Calculated properties

Within DFT-PBE, MnFeCo2 (space group P2/m) (+3% uniaxial strain along [100], other dimensions held) is found to have a net magnetic moment of 2.2 μB/atom.

Within DFT-PBE, Ga2FeRu (space group P4/mmm) (pressure: 6 GPa) (remark: doubtful) is found to have a net magnetic moment of 0.3 μB/atom.

Within PBE+U, FeLaCa2O6 (space group R-3) (ε_biax = -3.6% in the (0001) plane) is found to have a net magnetic moment of 0.3 μB/atom.

Within MS2, dhcp Co is found to have a net magnetic moment of 1.7 μB/atom. In the lab, Co (close-packed) shows a saturation moment per atom of 1.7 μB.